DFT results

anhydrous magnesium sulfate (Cmcm, No. 63), +1.8% shear strain between [010] and [100] by PBE+D3(BJ) (remark: doubtful) => orientationally averaged effective hole mass (harmonic average) 1.894 m_e